Simulation summary

Calculations on the (100) surface of TaPd2 (Immm) (4.3 Å film) with mBEEF (remark: doubtful: it includes the strain energy of another functional's geometry) yield a surface energy per unit area of 2.19 J m⁻².
With LDA, we obtain for the (010) surface of SrW2O6 (C2/m) (4.4 Å film) (remark: doubtful: it includes the strain energy of another functional's geometry) a surface energy per unit area of 1.37 J m⁻².